First-principles data

Q: What does r2SCAN give for Cu2CdSiSe4 (I-42m)?
A: The formation energy per atom is -0.48 eV/atom.

Q: What does LDA give for monoclinic Na2LaYSe4 (sodium lanthanum yttrium selenide) (No. 10) (remark: doubtful: it includes the strain energy of another functional's geometry)?
A: The formation energy per atom is -1.71 eV/atom.

Task: estimate the PBEsol result for Mn5In2Al (I4/mmm).
Answer: formation energy per atom 0.14 eV/atom

Task: estimate the r2SCAN+rVV10 result for monoclinic C8H18N2S4 (No. 12) (remark: doubtful: it includes the strain energy of another functional's geometry).
Answer: formation energy per atom -0.15 eV/atom

Task: estimate the PBEsol result for orthorhombic BaYGe2 (barium yttrium germanide) (No. 63).
Answer: formation energy per atom -0.76 eV/atom

Q: What does HSE06+D3(BJ) give for hexagonal WMoS4 (tungsten molybdenum sulfide) (No. 187) (remark: doubtful: it includes the strain energy of another functional's geometry)?
A: The formation energy per atom is -1.01 eV/atom.

Q: What does RPA@r2SCAN give for tetragonal CaSnS2 (calcium tin sulfide) (No. 129) (initial symmetry P21/m) (remark: doubtful: it includes the strain energy of another functional's geometry)?
A: The formation energy per atom is -1.48 eV/atom.

Task: estimate the BLYP result for monoclinic MgGeAl2In2O8 (No. 8) (remark: doubtful: it includes the strain energy of another functional's geometry).
Answer: formation energy per atom -2.07 eV/atom

Task: estimate the r2SCAN result for tetragonal intermetallic Sc2AgCu2 (No. 139).
Answer: formation energy per atom -0.24 eV/atom

Task: estimate the AM05 result for orthorhombic Na4Al3Ge (sodium aluminum germanide) (No. 25) (remark: doubtful: it includes the strain energy of another functional's geometry).
Answer: formation energy per atom 0.16 eV/atom

Task: estimate the PET-MAD-S 1.6 (machine-learned potential) result for hexagonal Zr6GeSb2 (No. 190).
Answer: formation energy per atom -0.72 eV/atom

Q: What does PBEsol give for cubic RbBaP (rubidium barium phosphide) (No. 216)?
A: The formation energy per atom is -0.61 eV/atom.

Q: What does r2SCAN give for Sc2Rh4PbAl (P4/mmm)?
A: The formation energy per atom is -0.92 eV/atom.

Task: estimate the PBEsol result for monoclinic intermetallic Nb2V2Pt (No. 6) (Pm ordered phase, 52% dissimilar pairs).
Answer: formation energy per atom -0.20 eV/atom

Task: estimate the PBEsol result for Cu5Ir (Amm2).
Answer: formation energy per atom 0.08 eV/atom

Q: What does TPSS give for BaPdO3 (P63/mmc)?
A: The formation energy per atom is -1.51 eV/atom.

Q: What does PBEsol give for rhombohedral Nb5C4N (No. 166)?
A: The formation energy per atom is -0.75 eV/atom.

Task: estimate the PBEsol result for monoclinic intermetallic Co5AuAgIn5 (No. 8).
Answer: formation energy per atom 0.12 eV/atom

Q: What does LDA give for hexagonal Zr2FeN (zirconium iron nitride) (No. 194)?
A: The formation energy per atom is -0.96 eV/atom.

Task: estimate the SevenNet-l3i5 (machine-learned potential) result for tetragonal Au2AlBO4 (No. 82).
Answer: formation energy per atom -1.38 eV/atom

Task: estimate the HSE06 result for monoclinic intermetallic Pd3Zn8 (No. 12).
Answer: formation energy per atom -0.47 eV/atom

Q: What does SevenNet-0 (machine-learned potential) give for TiNb5NiPt (Pmm2)?
A: The formation energy per atom is -0.23 eV/atom.

Q: What does r2SCAN give for monoclinic Ca2SiSe4 (No. 11)?
A: The formation energy per atom is -1.49 eV/atom.

Q: What does rev-vdW-DF2 give for trigonal W2CrSe4Te2 (No. 156)?
A: The formation energy per atom is -0.37 eV/atom.